HISS run on NaGeP (10-10) surface in P63mc, 12.5 Å film finished: IP = 4.06 eV
DFT (PBEsol) run on CsVS3 (100) surface in P-1, 10.3 Å film finished: IP = 4.26 eV